Calculations on atomic N/Au(111), clean surface (0.86 adsorbates per nm²) with RPBE (remark: the real surface's reconstruction is left out) yield a shortest bond length between an N atom of the adsorbate and an Au atom of the surface of 2.06 Å. Calculations on Ti on C's site in Si2CN4 (Aea2) with r2SCAN with HSE06 band edges (remark: less sure for a partly filled d or f shell; the host's gap may be too narrow; this method missed its lab check) yield a trap level E_t − E_v (1+/0) of 1.66 eV and a trap depth E_c − E_t (1+/0) of 4.12 eV. Calculations on a vanadium-for-Si substitution complexed with an Al-for-Si substitution in 4H-SiC (4H polytype, charge -1, spin 1/2, on the hexagonal site of Si and the quasi-cubic site of Si, about Cs symmetry, nucleus: C with 2 Si at 1.84 Å, 1 V at 1.92 Å and 1 Al at 2.00 Å, 1.92 Å from the atom with the most spin) with r2SCAN on HSE06 geometries yield a N↑ − N↓ in the atom's Voronoi cell of -0.024 electrons. With DFT (PBEsol), we obtain for C diffusion along the coincidence interface of Ru(0001) with β-Si3N4(0001) (25:3 heterointerface supercell, azimuthal angle 30°, misfit strain of 2.6% and 2.6% accommodated in Si3N4) (remark: the same calculation in r2SCAN missed its lab check; an idealized interface) a segregation energy, E_seg, with respect to the most stable bulk site in Ru (negative for attraction) of -1.19 eV. Calculations on an interstitial H atom complexed with a F-for-O substitution in ordered Hf0.5Zr0.5O2 (Pc) (O site, CN = 1 Hf + 2 Zr, ⟨d⟩ = 2.11 Å, M = 1 μB (q = +1) and 0 μB (q = 0), metastable geometry for q = 0) with HSE06 hybrid DFT (remark: one charge is never the lowest (negative U); the host also self-traps holes; such values missed their lab check) yield a luminescence band width at 0 K for capture of a hole by the defect with charge 0 of 0.48 eV. With transition-state theory on RPBE with r2SCAN+rVV10's prefactor, we obtain for a single W adatom at a close-packed step of Pt(100) (remark: the same calculation in r2SCAN+rVV10 missed its lab check on barriers; the adatom is metastable, as it's lower once it enters or rearranges the surface; the prefactor is assumed, and may be tenfold off) a per-path rate constant for hopping along the foot of the step at 25 °C of 9.3e-07 s⁻¹, a per-path rate constant for hopping along the foot of the step at 100 °C of 0.0050 s⁻¹, a per-path rate constant for hopping along the foot of the step at 250 °C of 90 s⁻¹ and a per-path rate constant for hopping along the foot of the step at 400 °C of 20000 s⁻¹. Calculations on one impact of a neutral 25 eV He atom on clean W(100) surface (impacting along the normal, in-plane distances 0.90 Å from the uppermost W and 1.31 Å from an W 1.5 Å below the top, at 0 K, when the force on the projectile peaks) with r2SCAN meta-GGA (remark: not checked against measurements; one trajectory, not a mean) yield an E_pot relative to the resting slab plus the isolated projectile of 19.88 eV. Calculations on the protonolysis reaction Mo(OH)2Cl3(g) + H2O(g) → Mo(OH)3Cl2(g) + HCl(g) with ωB97X-D3(BJ) yield a ΔS of reaction at 1 bar and 298 K of -8.2 J/(mol K) and a change in zero-point energy on reaction of -5.2 kJ mol⁻¹.